- V_O–H complex near the Si(001)/SiO2 interface, distance from interface 1 into the amorphous SiO2: 5.3 Å: TASK (remark: one site in one model; the same calculation in HSE06 missed its lab check) transition level above valence band of Si (+1/0) 0.89 eV
- added Zn atom in a-Na2Si2O5, charge state 0, averaged over the lowest-energy site in each cell: r²SCAN (remark: a learned potential made the glass) Bader charge of Zn 0.04 e, net spin moment 0.0 μB
- non-crystalline In-Ga oxide of metal composition In:Ga = 1:2, O atom (bonded to 2 In and 2 Ga; 3.19 Å from the defect) at an O vacancy (charge 0; the missing O was bonded to 2 In and 1 Ga; nearest metals In at 1.6 Å, Ga at 1.8 Å, In at 2.7 Å, Ga at 3.0 Å and Ga at 3.3 Å): LAK on r2SCAN geometries (remark: such values missed their lab check; a learned potential made the glass) quadrupole coupling C_Q of ¹⁷O 2.54 MHz
- HfSiO4 (hafnium(IV) silicate) (space group I41/amd, tetragonal), N substitutional on O neighboring a Ti substitutional on Hf, charge 0, spin 1/2, about Cs symmetry, nucleus: N with 1 Si at 1.73 Å, 1 Ti at 2.06 Å and 1 Hf at 2.31 Å, part of the defect and with the most spin: HSE isotropic ¹⁴N hyperfine coupling a 26.3 MHz, axial ¹⁴N hyperfine coupling b (A∥ = a + 2b) 38.6 MHz, quadrupole coupling eQVzz/h of ¹⁴N 5.62 MHz, field-gradient asymmetry η 0.40, net spin on the atom (in its Voronoi cell) 0.875 electrons, net s spin on the atom (in its PAW sphere) 0.020 electrons
- non-crystalline Ga-Zn oxide of metal composition Ga:Zn = 1:1, O atom (neighbours Ga at 1.80 Å (which has 4 O), Zn at 1.88 Å (3 O), Zn at 1.93 Å (4 O); 2.96 Å from the defect) at an O vacancy holding one H (charge +1; as H on metal; the missing O was bonded to 2 Ga and 1 Zn; nearest metals Zn at 1.9 Å, Ga at 2.0 Å, Ga at 3.1 Å, Zn at 3.3 Å and Zn at 3.5 Å): LAK ΔSCF on r2SCAN geometries (remark: not checked against measurements; a learned potential made the glass; without the cell's charged background, about 0.2 eV higher per unit of positive charge) core-level O 1s binding-energy shift (relative to its element's mean in the defect-free film) 0.19 eV
- TiB2 (space group P6/mmm), N migration by the interstitial mechanism, in the fastest direction, along [001], under 1 bar each of NH3 and H2, as if the solution stayed dilute and no compound formed: r2SCAN + harmonic transition-state theory (remark: not checked against measurements; one hop wasn't confirmed by a DFT saddle, so a barrier may be higher; reaching this path from the most stable site may cost more) log10 of the permeability in atoms/(m s) (100 °C) -54.0, log10 of the permeability in atoms/(m s) (400 °C) -19.5, log10 of the permeability in atoms/(m s) (800 °C) -3.3
- quartz-type germanium(IV) oxide, N substitutional on O, net spin moment: 1 μB for charge +2, 2 μB for charge +1, metastable defect configuration for charge +1: HISS (remark: it has rearranged away from the named sites; the same atoms are lower as another defect) mass-weighted displacement ΔQ between the charge states (+2/+1) 8.46 amu^½ Å, largest displacement of an atom between the charge states (+2/+1) 0.45 Å
- [Hg(C10H12N2O8)(H2O)]2- in aqueous media, distorted capped trigonal prismatic, singlet, ligand bound by 2 amine N and 4 carboxyl O; ligand, in any protonation state: ethylenediaminetetraacetate: ωB97M-V/SMD//B3LYP-D4 with no outer waters HOMO energy -8.833 eV, LUMO energy (may be a diffuse state) 0.555 eV, continuum solvation energy -756.9 kJ/mol, dipole moment (about the center of mass) 10.74 D
- bare TiN(100), ordered monolayer of the carboxylic acid C7HF5O2 (R-COOH → RCOO* + ½ H2, R = pentafluorophenyl), 3.2 molecules per nm², 2 per cell: optB88-vdW on rev-vdW-DF2 geometries (remark: this kind of calculation missed its lab check; such changes were mostly too negative; noisy by about 0.05 eV) change in work function on coating 1.34 eV
- water attack on cluster-modeled ZrO2 (ZrF3-OZr(OH)3) with Zr-O bond rupture in aqueous solution, model with 3 extra explicit waters, bond hydrolysis in pure water: ωB97M-V/SMD//B3LYP-D4 (remark: this method missed its lab check; the metal has fewer neighbors than in many solids, so may react far more easily than its film; the metal may hold too few waters; ωB97M-V's barriers on metals are below measured ones; forms with a further bridge, which can be much lower, were left out) Gibbs energy barrier at 25 °C (largest rise from the reactants or any minimum reached first) 50.5 kJ/mol, log10 of the Eyring rate per bond in s⁻¹ (25 °C, in pure water) 3.9
- transition state for gas-phase oxidative addition of SiH2Cl2 to IrCl3 to give IrH(SiHCl2)Cl3, triplet-state reaction, step 1 out of 2: ωB97X-D3(BJ) magnitude of the imaginary frequency 96 cm-1, Ir-Cl distance (additional bond between the two reactants) 2.51 Å, Ir-Cl Mayer bond order (additional bond between the two reactants) 0.33, total Hirshfeld charge on the first reactant's atoms -0.26 e, net spin population on the first reactant's atoms 1.91
- Mo diffusion along the Rh Σ5(001) twist GB (fcc): GGA-PBEsol (remark: the same calculation in r2SCAN missed its lab check) activation energy including any defect formation (along [310]) 2.32 eV, activation energy including any defect formation (along [-130]) 2.38 eV, activation energy in the easiest direction minus the bulk's -1.91 eV, activation energy in the easiest direction minus the bulk's, plus the segregation energy -2.08 eV
- Si2CN4 (silicon carbodiimide nitride) (space group Aea2, orthorhombic), W substitutional on Si: r2SCAN with HSE06 band edges (remark: spin-orbit coupling matters here, and is left out; less sure for a partly filled d or f shell; the host's gap may be too narrow) transition level above valence band (+2/+1) 1.43 eV, transition level below conduction band (+2/+1) 4.34 eV, transition level above valence band (+1/0) 2.74 eV, transition level below conduction band (+1/0) 3.03 eV
- 2H-aluminium nitride, Ca substitutional on Al neighboring a Zn substitutional on Al, charge 0, spin 1, about C1 symmetry, nucleus: Al with 4 N at 1.86 to 1.90 Å, 1.9 Å from the atom with the most spin, the higher in isotropic coupling's size of 2 such: HSE quadrupole coupling eQVzz/h of ²⁷Al 6.10 MHz, field-gradient asymmetry η 0.71, net spin on the atom (in its Voronoi cell) -0.004 electrons, net s spin on the atom (in its PAW sphere) -0.003 electrons, net p spin on the atom (in its PAW sphere) -0.006 electrons, net d spin on the atom (in its PAW sphere) 0.003 electrons
- non-crystalline Ga-Zn oxide of metal composition Ga:Zn = 2:1, Ga atom (bonded to 5 O; 3.05 Å from the defect) at interstitial H (charge -1; as H on metal; nearest metals Zn at 1.6 Å, Ga at 1.9 Å, Ga at 2.9 Å, Ga at 2.9 Å and Ga at 3.0 Å): LAK on r2SCAN geometries (remark: such values missed their lab check; a learned potential made the glass; usually not the lowest form at this charge) quadrupole coupling C_Q of ⁷¹Ga -5.4 MHz
- BN (boron nitride), N primary knock-on atom (PKA), hexagonal BN structure, bonded to 3 B, 192-atom cell at 0 K, at r2SCAN+rVV10's lattice, kicked about 3° off [-1010], 3° from pointing at a bonded neighbour, on a line that passes 0.1 Å from the B atom 1.4 Å ahead, one trajectory after a recoil of 88.7 eV: RPBE on r2SCAN geometries (remark: not checked against measurements) energy stored in the relaxed damage 10.30 eV